Calculated properties

| Crystal | Space group | System | Theory | Remark | Result |
|---|---|---|---|---|---|
| H at an interstitial site in amorphous In-Zn oxide (In:Zn = 1:2 at. ratio) | - | q = 0, H bound to 3 Zn at 1.77/1.81/1.94 Å, closest H···O contact 2.25 Å | r²SCAN | a learned potential made the glass | Bader charge of H -0.20 e |
| interstitial H in amorphous InGaZnO4 of low density (5.53 g/cm³) | - | charge 0, with H bonded to Zn at 1.79 Å, Zn at 1.82 Å, and 2.31 Å from the nearest O | r²SCAN | a learned potential made the glass | Bader charge of H -0.21 e |
| additional H atom in a-Ti₃₅Si₂₂N₄₃ | - | in one cell, at the most stable site, with nearby atoms Ti 1.89, Ti 1.89, N 2.61 Å away | r²SCAN | a learned potential made the glass | Bader charge of H -0.58 e; rough partial volume of H 0.4 Å³; largest displacement of a host atom (one of Ti) 0.27 Å |
| ruthenium metal | P6₃/mmc, hexagonal | (0001) cleavage through a layer of interstitial H, Γ_H = 3.95 nm⁻² (1 per 4 primitive 2D cells), cell charge q = 0, cut between atomic planes spaced by 2.13 Å, post-cleavage state with H on the geometry-optimized surface | r²SCAN | - | Bader charge of H -0.28 e; shortest H-Ru distance 1.894 Å; height of H above the outermost host atom 1.07 Å |
| tantalum monocarbide | Fm3̄m, cubic | H at a vacancy trap on the Ta sublattice, H in 1-fold C coordination | r²SCAN | - | Bader charge of H 0.10 e; Bader volume of H 3.4 Å³ |
| zirconium boride | P6/mmm, hexagonal | H at a vacancy trap on the Zr sublattice, H in 1-fold B coordination | r²SCAN | - | Bader charge of H -0.47 e; Bader volume of H 4.8 Å³ |
| one H sitting in an O vacancy of amorphous Ga-Zn oxide having Ga:Zn = 1:1 | - | q = 0, d(H–Ga) = 1.69 Å, d(H–Zn) = 1.83 Å, d_min(H···O) = 2.60 Å | r²SCAN | a learned potential made the glass | Bader charge of H -0.45 e |
| TiRu | Pm3̄m, cubic | H at a vacancy trap on the Ti sublattice, H coordination: 2 Ru + 2 Ti | r²SCAN | - | Bader charge of H -0.24 e; Bader volume of H 4.6 Å³ |
| H interstitial in 1:2:1 (In:Ga:Zn) amorphous In-Ga-Zn oxide | - | total charge 0, r(H–Ga)₁ = 1.68 Å, r(H–Ga)₂ = 1.83 Å, r(H···O) = 2.43 Å to the nearest O | r²SCAN | a learned potential made the glass | Bader charge of H -0.38 e |
| one H sitting in an O vacancy of amorphous Ga-Zn oxide having Ga:Zn = 5:1 | - | Ga-bound H in charge state 0, bond length 1.52 Å, min. H···O separation 2.62 Å | r²SCAN | a learned potential made the glass | Bader charge of H -0.32 e |
| one H substituting for O in amorphous In-Ga-Zn oxide (In:Ga:Zn = 3:2:1) | - | q = 0, d(H–Ga) = 1.76 Å, d(H–In) = 2.00, 2.35 Å, nearest H···O = 2.55 Å | r²SCAN | a learned potential made the glass | Bader charge of H -0.48 e |
| one H substituting for O in amorphous In-Ga-Zn oxide (In:Ga:Zn = 1:3:6) | - | q = 0, d(H–Ga) = 1.56 Å, d(H–Zn) = 1.98 Å, d_min(H···O) = 2.17 Å | r²SCAN | a learned potential made the glass | Bader charge of H -0.43 e |
| H interstitial in 2:2:1 (In:Ga:Zn) amorphous In-Ga-Zn oxide | - | total charge 0, r(H–Zn)₁ = 2.03 Å, r(H–Zn)₂ = 2.06 Å, r(H···O) = 2.22 Å to the nearest O | r²SCAN | a learned potential made the glass | Bader charge of H -0.06 e |
| Pt | Fm-3m | cleavage through a sheet of interstitial H in the (111) plane, 3.72 H per nm² or 1 per 4 primitive cells of the plane, neutral cell, cut between atomic planes 2.27 Å apart, with H on the relaxed surface after cleaving | r²SCAN | a lower, probably false magnetic state was set aside | Bader charge of H 0.04 e; shortest H-Pt distance 1.539 Å; height of H above the outermost host atom 1.54 Å |
| iridium monosilicide | Pnma, orthorhombic | H interstitial defect, other low-energy H position, 3 Ir + 2 Si coordination, distance to nearest ideal Ir site 1.75 Å | r²SCAN | - | Bader charge of H -0.05 e; Bader volume of H 2.7 Å³ |
| AlTiN₂ | I4₁/amd, tetragonal | H at a vacancy trap on the N sublattice, H coordination: 3 Ti + 3 Al | r²SCAN | - | Bader charge of H -0.91 e; Bader volume of H 7.6 Å³ |